formula & space group & case & theory & remark & result \\
\hline
adsorbed SiCl$_4$ on Si(111):Cl with every surface Si site bearing one Cl & - & non-dissociative adsorption, θ = 0.87 nm⁻² & r²SCAN+rVV10 & not checked against measurements & E$_{slab}$+ads − E$_{slab}$ − E$_{ads}$,free -0.30 eV \\
Ru(0001) with a single adatom & - & reaction Ru* + HCOOH(g) → Ru(HCOO)* + 0.5 H2(g) at the added Ru atom (originally bonded to 3 Ru), A = 1.57 nm² per surface cell & RPBE//r²SCAN+rVV10 & not checked against measurements; its electronic state is in doubt & reaction energy of the ligand's uptake -0.70 eV \\
the reaction CH3CH2CHC* → CH3CHCHC* + H* on Al/Rh-terminated RhAl(110) & - & - & harmonic transition-state theory on optB88-vdW//rev-vdW-DF2 & the same calculation in rev-vdW-DF2 missed its lab check on barriers & log10 of the rate constant of the forward reaction in s⁻¹ at 200 °C 4.5; log10 of the rate constant of the forward reaction in s⁻¹ at 300 °C 5.9; log10 of the rate constant of the forward reaction in s⁻¹ at 400 °C 6.9; lg(k$_{rev}$/s⁻¹) at 300 °C, site-normalised, unit coverages 7.3 \\
amorphous InGaZnO4 & - & O atom (bonded to 1 In, 1 Ga and 1 Zn; 3.04 Å from the defect) at interstitial H (charge -1; as a hydroxyl; nearest metals Zn at 2.3 Å, Ga at 2.5 Å, Zn at 2.8 Å, Ga at 2.9 Å and Ga at 3.2 Å) & r2SCAN & not checked against measurements; a learned potential made the glass; it may ionize in a larger cell; metals trap two of the electrons, and in HSE06 such forms are almost never as stable as charge +1; includes a lasting rearrangement of the glass; without the cell's charged background, about 0.2 eV higher per unit of positive charge; with the core hole its sign may differ & O 1s XPS binding energy shift (initial-state approximation) referenced to the mean of all O sites in the defect-free film -0.13 eV; change in the atom's initial-state O 1s binding energy on introducing the defect -0.42 eV \\
second reaction intermediate of Si-O bond breaking in the wet etching of SiO$_2$ by aqueous HF$_2$⁻ (cluster model Si(OSiH$_3$)$_2$(OH)-OH) & - & 3 further explicit waters, etchant at 1 mol/L, associative path; at this point: adduct & B3LYP-D4/C-PCM & - & distance between the central Si and the leaving O 1.877 Å; new Si–F bond length 1.721 Å; angle between the newly formed bond and the leaving-group bond 176 ° \\
gas-phase reaction Ti(CH3)Cl3 → TiCl3 + CH3 & - & - & a collision-limit estimate on r²SCAN-D4//PBE0-D3(BJ) with Lindemann falloff & not checked against measurements & upper bound on the rate constant as log10(k/s⁻¹), 300 °C, 100 Pa N$_2$ -3.2 \\
compacted amorphous SiO$_2$ & - & one CO molecule, static geometry at the minimum-energy site of one simulation cell, centre 2.85 Å from the closest atom of the guest-free glass, closest contact C···O = 2.77 Å & r²SCAN+rVV10 & the glass is a bond-switching model & total Bader charge of the molecule -0.01 e; length of the intramolecular bond (r$_{intra}$) 1.139 Å; Δr$_{max}$ of the host atoms 0.06 Å; strain energy E$_{strain}$ of the host glass 0.01 eV \\
two-atom system of uncharged K and Br in free space & - & head-on approach along the lowest potential curve found, at the stated c.m. energy & scalar-relativistic PBE0 & not checked against measurements & turning-point distance for a collision energy of 1 eV 1.971 Å; turning-point distance for a collision energy of 3 eV 1.879 Å; turning-point distance for a collision energy of 10 eV 1.675 Å; turning-point distance for a collision energy of 30 eV 1.387 Å; turning-point distance for a collision energy of 100 eV 1.061 Å; turning-point distance for a collision energy of 300 eV 0.788 Å \\
antipolar Pbca phase of HfO$_2$ with 6.25% Si substitution on the cation sublattice & - & coherent with the (111) plane of the polar phase at -3% biaxial strain, in its own most stable orientation, one SQS supercell (Hf$_{30}$Si$_2$O$_{64}$) & r²SCAN+rVV10 & not checked against measurements; the monoclinic phase is strongly distorted & E$_{rel}$ (reference: monoclinic film) 46.4 meV per formula unit \\
(0001) face of 4H-SiC with a single hydrogen atom on every outermost silicon & - & reaction Si-H* + HfCl4 → Si-HfCl3* + HCl, in-plane cell area 0.98 nm², pressure of the gas 10 Pa & transition-state theory on HSE06-D3(BJ)//r²SCAN+rVV10 & r2SCAN+rVV10 missed its lab check on sticking probabilities; on the hexagonally stacked one of this polytype's two terraces; with estimated vibrations & log10(k/s⁻¹) from the adsorbed state at 250 °C -13.1 \\
wurtzite Al$_{0.75}$Sc$_{0.25}$N doped with 16.7% Gd on the cation sites & - & σ = 0, Al$_{28}$Sc$_{12}$Gd$_8$N$_{48}$ SQS (one configuration), homogeneous P reversal, wurtzite → h-BN-like → inverted wurtzite & r²SCAN+rVV10 & 4f levels left out & cell volume per cation at the saddle point 23.97 Å3; c/a ratio at the transition state 1.275; calculated bandgap (at the transition state) 1.57 eV \\
Si0.5Ge0.5(100)-(2×1), with one H on each dimer atom & - & reaction Ge-H* + Ru(tmm)(CO)3 → Ge-Ru(CO)3(tmm·H)* (Ru(tmm)(CO)3 = tricarbonyl(trimethylenemethane)ruthenium), 1.22 nm² cell, gas at 10 Pa & transition-state theory on rev-vdW-DF2//r²SCAN+rVV10 & this method missed its lab check on sticking probabilities; from a constrained structure, not a true saddle; one random arrangement of the alloy; with estimated vibrations & log10 of the site-normalized net reaction rate in s⁻¹ at 150 °C, with competing channels neglected -13.2; log10 of the site-normalized net reaction rate in s⁻¹ at 250 °C, with competing channels neglected -10.8; log10 of the site-normalized net reaction rate in s⁻¹ at 350 °C, with competing channels neglected -9.2; log10 of the site-normalized net reaction rate in s⁻¹ at 450 °C, with competing channels neglected -8.3 \\
initially bare Ge(100), with buckled dimers (p(2×2)), after adsorbing 6.3 HBr per nm² & - & 1.28 nm² cell & HSE06//r²SCAN+rVV10 & a rebuilt layer, which a real surface needn't reach; r2SCAN+rVV10 missed its lab check on level shifts & E$_{HOMO}$ of the slab's top half (vs. vacuum level) -6.25 eV; lowest empty level of the top half of the slab, measured from vacuum -4.37 eV \\
a-Al$_2$O$_3$ with a surface OH coverage of 7.2 per nm² & - & Mo(CO)6 adsorbed on a full inhibitor layer of butylphosphonic acid (bound by BuPO3H2 + OH* → PC4H10O3* + H2O; 5.4 per nm²), less one molecule per cell,, in-plane cell area 1.11 nm², pressure of the gas 10 Pa & transition-state theory on rev-vdW-DF2//r²SCAN+rVV10 & not checked against measurements; one patch of a glass that a learned potential made; the reference layer relaxed to a lower form; the slab has a lower form; with estimated vibrations & log₁₀ of the equilibrium fractional surface coverage of the undissociated molecule at 250 °C, reactions excluded -8.7 \\
Al2Ti & Cmmm & jump of one host Ti atom into a neighboring Ti vacancy, 3.92 Å jump with fractional vector 1, 0, 0, with the a axis shorter than b & r2SCAN & not checked against measurements & migration energy E$_m$ 5.40 eV \\
bare monoclinic-phase HfO$_2$ (-111) substrate & - & O atom (in CHO2; bonded to C, and to Hf of the surface; one of 2 alike) of reacted HCOOH (split into CHO2 (on Hf) and H (on O)), surface coverage 0.76 nm⁻² & r²SCAN+rVV10 & other products may be lower & O-C bond distance 1.26 Å; r(O_ads–Hf_surf) 2.17 Å; vertical distance above the highest heavy atom of the adsorbate-free surface 0.8 Å \\
surface reaction C$_2$H$_5$* + O* ⟶ C$_2$H$_4$* + OH* on the W(110) slab & - & - & non-spin-polarized r²SCAN+rVV10//rev-vdW-DF2 & the same calculation in rev-vdW-DF2 missed its lab check; these minima needn't be the lowest & forward reaction barrier relative to the local minimum directly before the TS 1.395 eV; reverse activation barrier from the local minimum immediately after the transition state 0.498 eV \\
Rh thermal ALD process [RhCl(CO)$_2$]2/HCHO on Rh(111) & - & doses: 10 Pa for 2 s then 100 Pa for 10 s, with 5 s purges & a mean-field microkinetic model on optB88-vdW//rev-vdW-DF2 (worse than guessing on published processes) & this model missed its lab check; the model has no sink for the precursor's carbon, so any that stays limits growth; unlimited, CVD-like growth from an endless supply of gas & net Rh atom uptake per ALD cycle at 300 °C 10 atoms/nm²; net Rh atom uptake per ALD cycle at 400 °C 200 atoms/nm² \\
F on O's site in amorphous In-Ga-Zn oxide (In:Ga:Zn = 4:1:1) & - & mean over sites, Fermi level at the conduction band minimum, against ½F2 and ½O2 & HSE06 & a learned potential made the glass; not checked against measurements; some sites trap no further electrons & E^f (q = +1) -1.33 eV \\
wurtzite AlN & - & stress-free, single domain & LDA & - & d33 5.9 pm/V; d31 -2.5 pm/V; d15 -3.1 pm/V; d33,f (clamped film, along c) 4.43 pm/V \\
gas-phase reaction LaCp2(SiMe3) → LaCp2 + SiMe3 & - & - & PBE0-D3(BJ) & not checked against measurements & bond dissociation energy at 298 K (as an enthalpy) 218.5 kJ mol⁻¹; entropy of reaction at 298 K and 1 bar 166 J/(mol K) \\
7 at.% F-doped silica glass (SiOF) modeled as Si$_{36}$F$_8$O$_{68}$ & - & reaction Si-F + H2 → Si-H + HF of one molecule with one Si-F bond, at one 1.59 Å bond picked for a low transition state, with the attacked Si bonded to F at 1.59, O at 1.60, O at 1.60 and O at 1.62 Å, and the leaving F to 1 Si, with the molecule beside it, before it reacts & r²SCAN+rVV10 & the glass is a bond-switching model & interatomic distance from the attacked Si center to the leaving-group F 1.59 Å; interatomic distance from the attacked Si center to the attacking H of the reacting molecule 4.19 Å; H(attacking)–H(transferred) distance 0.75 Å; distance between the leaving F and the transferred H 5.24 Å \\
amorphous In-Ga-Zn oxide (In:Ga:Zn = 1:3:6) & - & Ga atom (neighbours O at 1.85, 1.88 and 1.90 Å; nearest metal In at 3.06 Å; 2.57 Å from the defect) with the most spin in its sphere at an O vacancy holding one H (charge 0; as H on metal; the missing O was bonded to 2 In, 1 Ga and 1 Zn; nearest metals In at 1.9 Å, Zn at 2.0 Å, Ga at 2.6 Å, In at 2.6 Å and Zn at 3.0 Å) & r2SCAN & a learned potential made the glass; this form is never the stable one in HSE06 & spin-up minus spin-down s-electron count in the atomic PAW sphere 0.133 electrons; atomic p spin population (PAW sphere) 0.117 electrons; d-orbital spin population in the atom's PAW sphere 0.003 electrons \\
AlRe$_2$ & I4/mmm & 0.2 at.% Re-rich & r²SCAN + dilute-defect thermodynamics & this method missed its lab check on diffusion in compounds; a lower path may exist & Q$_{2V}$,eff (⟂ c, 300 °C), E$_f$,2V + E$_m$,2V 7.19 eV; E$_a$,eff(Al_i, basal, 300 °C), formation + migration 8.63 eV; E$_a$,eff(Re_i, basal, 300 °C), formation + migration 8.66 eV \\
loss of one H atom from adsorbed CH$_2$CH to the Co/Si-terminated CoSi(100) surface, leaving C$_2$H$_2$* and H* & - & - & rev-vdW-DF2 & - & stretched C-H bond length in the TS geometry (bond breaking) 1.46 Å; magnitude of the imaginary frequency at the transition state in the rigid-slab approximation 594 cm-1; transition-state net Bader charge of the adsorbate -1.08 e; ΔZPE‡ (forward) -0.15 eV \\
monoclinic (P21/c) ZrO2 with La on 12.5% of the cation sites, Ti on 6.25% of the cation sites and compensating vacancies on 3.12% of the O sites & - & stress-free, one quasi-random Zr26La4Ti2O62 cell & HSE06 on r²SCAN+rVV10 geometries & not checked against measurements & calculated bandgap (counting any defect levels) 4.60 eV \\
Co$_2$YSi$_2$ & I4/mmm & r²SCAN geometry & r²SCAN + Boltzmann transport with a constant mean free path & this method missed its lab check; a component's sign depends on the scattering that is assumed & ordinary R$_H$ (B ∥ a, B → 0, 295 K) 3.40 ×10⁻¹⁰ m³/C; low-field ordinary Hall coefficient R$_H$ at 295 K for B ∥ c -3.28 ×10⁻¹⁰ m³/C; low-field ordinary Hall constant at 295 K, averaged over field directions (positive if hole-like) 1.17 ×10⁻¹⁰ m³/C \\
Zn substituting for one Ni atom at a depth of 3.8 Å in Si-terminated NiSi$_2$(111) & - & - & RPBE on rescaled rev-vdW-DF2 geometries & the same calculation in rev-vdW-DF2 missed its lab check on pure metals & Zn-for-Ni substitutional energy E$_{subst}$ (reference states: pure solid Zn, pure ferromagnetic solid Ni) 2.93 eV \\
PdAl2 & Fm-3m & averaged over orientations, single crystal with fully diffuse surfaces & PBEsol + a Boltzmann size-effect model & not checked against measurements; its bulk resistivity comes from a calculation that missed its lab check & ρ(295 K) of a square wire, w = h = 5 nm 21.2 μΩ cm; ρ(295 K) of a square wire, w = h = 10 nm 13.5 μΩ cm; ρ(295 K) of a square wire, w = h = 20 nm 9.63 μΩ cm; ρ(295 K) of a square wire, w = h = 50 nm 7.35 μΩ cm \\
t-ZrO$_2$ (101) slab in vacuum (P42/nmc, 5 cation layers) & - & Miller indices referred to a 3.6 × 3.6 × 5.2 Å cell, 4 H$_2$O adsorbed per 45 Å² surface cell on each side & r²SCAN+rVV10 & not checked against measurements & mean nearest-neighbor cation–anion distance in cation layer 1 from the surface (two-face average) 2.131 Å; mean nearest-neighbor cation–anion distance in cation layer 2 from the surface (two-face average) 2.152 Å; mean nearest-neighbor cation–anion distance in cation layer 3 from the surface (two-face average) 2.152 Å \\
wurtzite GaN & P63mc & interstitial F, charge 0, spin 1/2, about Cs symmetry, nucleus: Ga with 4 N at 1.93 to 1.95 Å, 4.1 Å from the atom with the most spin, mean of 2 alike & PBEsol on HSE06 geometries & this charge is never the stable one & N↑ − N↓ in the atom's Voronoi cell 0.004 electrons \\
bixbyite In$_2$O$_3$ & Ia-3 & B interstitial & DD-RSH-CAM & a lower state may be missing; this method missed its lab check & highest stable charge state 3 e; minimum stable charge state 0.00 e \\